When an O vacancy holding one H in amorphous In-Y oxide (In:Y = 5:1) (mean over sites, Fermi level at the conduction band minimum, against ½O2 and ½H2) is calculated with HSE06 hybrid DFT (remark: a learned potential made the glass; not checked against measurements), the formation energy in charge state +1 is 3.22 eV. We ran HSE06+D3(BJ) on Hf_Mo near the amorphous HfO2/MoS2 monolayer heterointerface (3.0 Å into the monolayer MoS2 from interface 2, at a site bonded to 6 S, Fermi level at the VBM of monolayer MoS2, against hcp Hf and bcc Mo) (remark: one site in one model; a broken-symmetry spin state; a hybrid's energy for a metal is a doubtful reference; not checked against measurements) and found that its defect formation energy in charge state 0 is -0.54 eV.